When Ta₂RhPd₆ [No. 12] is calculated with r²SCAN, the zz component of the Ta electric-field-gradient tensor in its principal axis system is 3.26 ×10²¹ V/m², the ηQ(Ta) is 0.80, the magnitude of the Ta quadrupole coupling constant is 250 MHz, the maximum tantalum nuclear quadrupole resonance (NQR) frequency is 49.8 MHz, the zz component of the Rh electric-field-gradient tensor in its principal axis system is -10.4 ×10²¹ V/m² and the ηQ(Rh) is 0.36.
When Sr₆P₂NCl₃ [No. 12] is calculated with r²SCAN+rVV10, the electron effective mass for density of states calculations is 1.3 m_0, the effective density of states in the conduction band at 300 K is 3.6e+19 cm⁻³, the energy distance from the lowest conduction band to the next is 0.40 eV, the hole mass is 3.8 m_0, the hole density-of-states effective mass is 6.9 m_0 and the VB effective density of states at 300 K is 4.5e+20 cm⁻³.